Calculated properties

formula & symmetry & functional & remark & result \\
\hline
La6YLuO12 & R-3 & PBEsol0 & doubtful: it includes the strain energy of another functional's geometry & enthalpy of mixing ΔH_mix from the R-3 end members La3YO6 and La3LuO6 5.691 meV per atom \\
HfZrGe2O8 & I-4 & GGA-PBE & - & a-axis length 4.901 angstrom; lattice constant c 10.64 angstrom; theoretical density 7.054 g/cm3; mean distance to the closest neighbouring atom 1.853 angstrom; average distance d_avg from Ge to the 4 nearest atoms 1.795 angstrom \\
SiGeC2 & P-4m2 & HSE06@PBE & - & computed E_gap 2.34 eV \\
Cd3Te2Se & Cm & Stillinger-Weber (force field) & - & atomic volume 31.8 A^3/atom \\